Computed values

amorphous InGaZnO4, O atom (bonded to 1 In, 1 Ga and 1 Zn; 2.84 Å from the defect) at an O vacancy holding one H (charge -1; as H on metal; the missing O was bonded to 2 In, 1 Ga and 1 Zn; nearest metals In at 1.6 Å, In at 2.0 Å, Zn at 2.2 Å, Ga at 3.3 Å and Ga at 3.4 Å); r2SCAN (remark: such values missed their lab check; a learned potential made the glass; metals trap two of the electrons, and in HSE06 such forms are almost never as stable as charge +1); quadrupole coupling C_Q of ¹⁷O 4.06 MHz; field-gradient asymmetry η 0.28